DFT results

## CsRb2At3 (P-3m1)
r²SCAN+rVV10 results
formation energy: -1.53 eV per atom

## BaYAuSeS2 (Cmcm)
r²SCAN+rVV10 results
formation energy: -1.80 eV per atom

## Ni2RhZn2 (C2/m)
DFT (r2SCAN) results
formation energy: -0.18 eV per atom

## rhombohedral Cr4SnTe8 (R-3m)
r²SCAN+rVV10 results
formation energy: -0.34 eV per atom

## rhombohedral Na3Pu3S8Ta (R-3m)
DFT (r2SCAN) results
formation energy: -1.75 eV per atom

## MnPt2Zn (Pmmm)
DFT (r2SCAN) results
formation energy: -0.70 eV per atom

## orthorhombic Ge4Mo2Sc3 (Pnma)
DFT (r2SCAN) results
formation energy: -0.65 eV per atom

## monoclinic BrI3Sr2 (C2/m)
r²SCAN+rVV10 results
formation energy: -2.05 eV per atom